Calculated properties

a-Si3N4 with 4.3 NH2/nm² and 4.3 NH/nm², reaction MoF6 → MoF5* + F* (opening one of the surface's Si-N bonds), 1.16 nm² cell, gas at 10 Pa
functional: transition-state theory on r2SCAN+rVV10
remark: this method missed its lab check on sticking probabilities; its edge-sharing tetrahedra may be unusually reactive; one patch of a glass that a learned potential made; the product can fall back, so it assumes a further step that takes 1 s; the slab has a lower form; with estimated vibrations
log₁₀ of the net reaction rate per surface site (s⁻¹) at 150 °C, side reactions ignored: 4.2
log₁₀ of the net reaction rate per surface site (s⁻¹) at 250 °C, side reactions ignored: 3.6
log₁₀ of the net reaction rate per surface site (s⁻¹) at 350 °C, side reactions ignored: 0.9
log₁₀ of the net reaction rate per surface site (s⁻¹) at 450 °C, side reactions ignored: -1.1

amorphous SiO2 surface bearing 4.1 OH groups per nm², reaction O-[C4H12NSi]* + HfCp2Cl2 → O-Hf(C5H5)2Cl* + [C4H12NSi]Cl (HfCp2Cl2 = dichlorobis(cyclopentadienyl)hafnium) at a full inhibitor layer of bis(dimethylamino)dimethylsilane (bound by SiMe2(NMe2)2 + H* → SiC4H12N* + C2H7N; 2.1 per nm²), 1.45 nm² cell, gas at 10 Pa
functional: transition-state theory on HSE06-D3(BJ)//r2SCAN+rVV10
remark: not checked against measurements; a higher saddle may lie on the way; one patch of a glass that a learned potential made; the slab has a lower form; with estimated vibrations
log₁₀ of the net reaction rate per surface site (s⁻¹) at 150 °C, side reactions ignored: -31.2
log₁₀ of the net reaction rate per surface site (s⁻¹) at 250 °C, side reactions ignored: -25.9
log₁₀ of the net reaction rate per surface site (s⁻¹) at 350 °C, side reactions ignored: -22.2

amorphous HfO2 surface bearing 6.7 OH groups per nm², reaction HfCl4 → HfCl3* + Cl* at a full inhibitor layer of (dimethylamino)trimethylsilane (bound by SiMe3(NMe2) + H* → SiC3H9* + C2H7N; 2.5 per nm²), less one molecule per cell,, 1.19 nm² cell, gas at 10 Pa
functional: transition-state theory on optB88-vdW//r2SCAN+rVV10
remark: not checked against measurements; an unconfirmed saddle; in the adsorbed product the ligand only bridges to the surface; one patch of a glass that a learned potential made; the product can fall back, so it assumes a further step that takes 1 s; with estimated vibrations
log₁₀ of the net reaction rate per surface site (s⁻¹) at 150 °C, side reactions ignored: -4.3
log₁₀ of the net reaction rate per surface site (s⁻¹) at 250 °C, side reactions ignored: -3.3
log₁₀ of the net reaction rate per surface site (s⁻¹) at 350 °C, side reactions ignored: -2.7

Ru(0001) (clean surface), reaction [C4H10O3P]H* + MoO2Cl2 → [C4H10O3P]MoOCl2(OH)* at a full inhibitor layer of butylphosphonic acid (bound by BuPO3H2 → PC4H10O3* + ½ H2; 5.7 per nm²), 1.57 nm² cell, gas at 10 Pa
functional: transition-state theory on optB88-vdW//r2SCAN+rVV10
remark: not checked against measurements; a chelated product may be lower; a product has no bond to the surface, and might desorb; an inhibitor lifts off the surface, over an unknown barrier; an unconfirmed saddle; its electronic state is in doubt; the adsorbed precursor is ionized, so this holds only at about one per cell; the product can fall back, so it assumes a further step that takes 1 s; the reference layer relaxed to a lower form; with estimated vibrations
log₁₀ of the net reaction rate per surface site (s⁻¹) at 250 °C, side reactions ignored: -13.5
log₁₀ of the net reaction rate per surface site (s⁻¹) at 400 °C, side reactions ignored: -13.5
log₁₀ of the net reaction rate per surface site (s⁻¹) at 550 °C, side reactions ignored: -13.5

W(110) (clean surface), reaction Mo(CO)6 → Mo(CO)5* + CO* at a full inhibitor layer of trimethylamine (bound by NMe3 → C3H8N* + ½ H2; 3.4 per nm²), less one molecule per cell,, 1.48 nm² cell, gas at 10 Pa
functional: transition-state theory on rev-vdW-DF2//r2SCAN+rVV10
remark: not checked against measurements; an upper limit; the inhibitors move aside, over an unknown barrier; with estimated vibrations
log₁₀ of the net reaction rate per surface site (s⁻¹) at 150 °C, side reactions ignored: 4.2
log₁₀ of the net reaction rate per surface site (s⁻¹) at 250 °C, side reactions ignored: 4.2
log₁₀ of the net reaction rate per surface site (s⁻¹) at 350 °C, side reactions ignored: 4.1

Cu(111) (clean surface), reaction Ru(tmm)(CO)3 → Ru(tmm)(CO)2* + CO* (Ru(tmm)(CO)3 = tricarbonyl(trimethylenemethane)ruthenium) at a full inhibitor layer of 1-octanethiol (bound by OctSH → C8H17S* + ½ H2; 6.1 per nm²), less one molecule per cell,, 1.48 nm² cell, gas at 10 Pa
functional: transition-state theory on rev-vdW-DF2//r2SCAN+rVV10
remark: not checked against measurements; a higher saddle may lie on the way; an unconfirmed saddle; the inhibitors move aside, over an unknown barrier; the product can fall back, so it assumes a further step that takes 1 s; with estimated vibrations
log₁₀ of the net reaction rate per surface site (s⁻¹) at 150 °C, side reactions ignored: -45.7
log₁₀ of the net reaction rate per surface site (s⁻¹) at 250 °C, side reactions ignored: -39.5
log₁₀ of the net reaction rate per surface site (s⁻¹) at 350 °C, side reactions ignored: -35.2

Mo(110) (clean surface), reaction ZnEt2 → ZnEt* + Et* (ZnEt2 = diethylzinc) at a full inhibitor layer of (dimethylamino)trimethylsilane (bound by SiMe3(NMe2) → SiC5H14N* + ½ H2; 2.0 per nm²), less one molecule per cell,, 1.54 nm² cell, gas at 10 Pa
functional: transition-state theory on r2SCAN+rVV10
remark: not checked against measurements; from a constrained structure, not a true saddle; with estimated vibrations
log₁₀ of the net reaction rate per surface site (s⁻¹) at 150 °C, side reactions ignored: 4.4
log₁₀ of the net reaction rate per surface site (s⁻¹) at 250 °C, side reactions ignored: 4.3
log₁₀ of the net reaction rate per surface site (s⁻¹) at 350 °C, side reactions ignored: 4.3

amorphous TiO2 surface bearing 4.1 OH groups per nm², reaction Ru(tmm)(CO)3 → Ru(tmm)(CO)2* + CO (Ru(tmm)(CO)3 = tricarbonyl(trimethylenemethane)ruthenium) at a full inhibitor layer of acetic acid (bound by AcOH + OH* → C2H3O2* + H2O; 4.1 per nm²), less one molecule per cell,, 1.46 nm² cell, gas at 10 Pa
functional: transition-state theory on HSE06-D3(BJ)//r2SCAN+rVV10
remark: not checked against measurements; from a constrained structure, not a true saddle; one patch of a glass that a learned potential made; with estimated vibrations
log₁₀ of the net reaction rate per surface site (s⁻¹) at 150 °C, side reactions ignored: -12.3
log₁₀ of the net reaction rate per surface site (s⁻¹) at 250 °C, side reactions ignored: -10.1
log₁₀ of the net reaction rate per surface site (s⁻¹) at 350 °C, side reactions ignored: -8.6